α-cristobalite SiO2(101) with 4.9 single silanols per nm², band of the Si-O stretch of OH bonded to Hf and Si (one mode per cell) at the reacting site after the step O-Hf(OMe)3* → O-HfH(OMe)2* + H2C=O (earlier: Hf(OMe)4 monomer binds at O-H and loses OMe as MeOH), 1.6 nm² cell; PBEsol (remark: not checked against measurements; another conformer than in r2SCAN+rVV10; the product may have lower forms; rough, from few k-points); absolute IR intensity A per cell (E ∥ surface, both directions summed) 220 km/mol